DFT results

Hf2PSe2 (space group C2/m); r2SCAN+D3(BJ); mean atomic volume 21.7 Å³/atom
MnFeCo4Ni4 (space group Pmm2); SevenNet-0 (machine-learned potential); mean atomic volume 10.8 Å³/atom
Li2BeSn (space group F-43m); HSE06; mean atomic volume 14.7 Å³/atom
Ca3PdGa3Ge2 (space group P-62m); PBEsol; mean atomic volume 19.8 Å³/atom
Ti3RhCo8 (space group P2/m); PET-OMat-S (machine-learned potential); mean atomic volume 11.8 Å³/atom
BaMnAlIn2 (space group P4/mmm); optB88-vdW; mean atomic volume 25.1 Å³/atom
Al2CS (space group I-42d); PBEsol; mean atomic volume 15.2 Å³/atom
Ti4Rh4AsP3 (space group P-43m); PBEsol; mean atomic volume 15.6 Å³/atom
CrFePd2Pt4 (space group P4/mmm); PBEsol; mean atomic volume 14.3 Å³/atom
VRh8 (space group I4/mmm); PBEsol; mean atomic volume 13.4 Å³/atom
ordered Rb2Se0.5Te0.5 (space group R-3m); HSE06; mean atomic volume 47.9 Å³/atom
Ti5VIr6 (space group Immm); r2SCAN; mean atomic volume 14.7 Å³/atom
NbSnS3Se (space group Pm); rev-vdW-DF2; mean atomic volume 22.9 Å³/atom
SrCaAg (space group I4mm); r2SCAN; mean atomic volume 34.1 Å³/atom
TiCo2Ga3 (space group Cmcm); MACE-MPA-0 (machine-learned potential); mean atomic volume 14.0 Å³/atom
BaCa3Se4 (space group P4/mmm); PBEsol; mean atomic volume 28.2 Å³/atom